Calculated properties

MgZr3Ir2NiIn2 (Amm2) / SevenNet-0 (machine-learned potential) / lowest optical phonon at the zone centre (negative if imaginary) 59.03 cm⁻¹
COS (R3m), at 4.5 GPa / r²SCAN+D3(BJ) / lowest optical phonon at the zone centre (negative if imaginary) 173.7 cm⁻¹
PuRu (Pm-3m), +2.4% uniaxial strain along [110], other dimensions held / PET-OMat-S (machine-learned potential) / lowest optical phonon at the zone centre (negative if imaginary) 107.6 cm⁻¹
delta-TiH2 (Fm-3m), +2% uniaxial strain along [110] / r2SCAN / lowest optical phonon at the zone centre (negative if imaginary) 1073 cm⁻¹
CrPt4 (I4/m) / MACE-MPA-0 (machine-learned potential) (remark: not the ground state) / lowest optical phonon at the zone centre (negative if imaginary) 83.33 cm⁻¹
RaPtCl6 (R-3m) / PBEsol / lowest optical phonon at the zone centre (negative if imaginary) -42.81 cm⁻¹ / mean electronic relative permittivity 4.687 / long-wavelength refractive index (mean over directions) 2.165
Ti2Ni4InGa (P4/mmm) / r2SCAN / lowest optical phonon at the zone centre (negative if imaginary) 82.68 cm⁻¹
Ta2NbWCo8 (P-4m2) / SevenNet-0 (machine-learned potential) / lowest optical phonon at the zone centre (negative if imaginary) 40.60 cm⁻¹
Ti3Mo2Ru5 (P4/mmm) / MACE-MPA-0 (machine-learned potential) / lowest optical phonon at the zone centre (negative if imaginary) 33.35 cm⁻¹
Lu (P63/mmc), -1.5% uniaxial strain along [11-20] / PBEsol / lowest optical phonon at the zone centre (negative if imaginary) 71.40 cm⁻¹
CO2 (P42/mnm), at 3 GPa / LDA / lowest optical phonon at the zone centre (negative if imaginary) 166.6 cm⁻¹
C6Cl2N2S4 (P21/c) / rVV10 / lowest optical phonon at the zone centre (negative if imaginary) 27.69 cm⁻¹
HfTa3Zn8 (P3m1) / MACE-MPA-0 (machine-learned potential) / lowest optical phonon at the zone centre (negative if imaginary) 77.59 cm⁻¹
BaZrHf2O7 (C2) / SevenNet-0 (machine-learned potential) / lowest optical phonon at the zone centre (negative if imaginary) 27.56 cm⁻¹
Mo2Cr3C2 (C2/m) / HSE06 / lowest optical phonon at the zone centre (negative if imaginary) 160.3 cm⁻¹
Rb2MnI4 (I4/mmm) / PBEsol (remark: not the ground state) / lowest optical phonon at the zone centre (negative if imaginary) 27.59 cm⁻¹
TiIrCoRu (F-43m) / MACE-MPA-0 (machine-learned potential) / lowest optical phonon at the zone centre (negative if imaginary) -31.84 cm⁻¹
Ni2CuAl6 (Immm) / PBEsol / lowest optical phonon at the zone centre (negative if imaginary) 139.8 cm⁻¹
RePt2SSe5 (P3m1) / r²SCAN+rVV10 (remark: doubtful) / lowest optical phonon at the zone centre (negative if imaginary) 25.36 cm⁻¹
NbCoNO (P4/nmm) / PBEsol / lowest optical phonon at the zone centre (negative if imaginary) -193.8 cm⁻¹
Ba2Cu2BiSbF2 (P4mm) / SevenNet-l3i5 (machine-learned potential) / lowest optical phonon at the zone centre (negative if imaginary) -66.37 cm⁻¹
NaSnAs (P63mc) / PET-MAD-S 1.6 (machine-learned potential) / lowest optical phonon at the zone centre (negative if imaginary) 41.67 cm⁻¹
Ta5V3N6 (C2/m) / PBEsol / lowest optical phonon at the zone centre (negative if imaginary) 79.81 cm⁻¹
CeNi2In (Fm-3m) / r2SCAN / lowest optical phonon at the zone centre (negative if imaginary) -71.62 cm⁻¹
YTa3O9 (Pnma) / r2SCAN / lowest optical phonon at the zone centre (negative if imaginary) 40.77 cm⁻¹ / mean electronic relative permittivity 5.075 / long-wavelength refractive index (mean over directions) 2.253
Na3AsSe3 (R3c) / SevenNet-l3i5 (machine-learned potential) / lowest optical phonon at the zone centre (negative if imaginary) 42.15 cm⁻¹
Ta2Ti3C2N3 (P3m1) / MACE-MPA-0 (machine-learned potential) / lowest optical phonon at the zone centre (negative if imaginary) 31.94 cm⁻¹
Au2ClF3 (C2) / rVV10 / lowest optical phonon at the zone centre (negative if imaginary) 28.76 cm⁻¹
SrPb2SnTe4 (P4/mmm) / PET-OMat-S (machine-learned potential) / lowest optical phonon at the zone centre (negative if imaginary) -43.54 cm⁻¹
TaTiSi (P4/nmm) / HISS / lowest optical phonon at the zone centre (negative if imaginary) 140.1 cm⁻¹
C10H6O6 (C2/c), at 0.5 GPa / r²SCAN+D3(BJ) / lowest optical phonon at the zone centre (negative if imaginary) 57.48 cm⁻¹
BaIrGa2 (P63/mmc) / SevenNet-0 (machine-learned potential) / lowest optical phonon at the zone centre (negative if imaginary) 24.50 cm⁻¹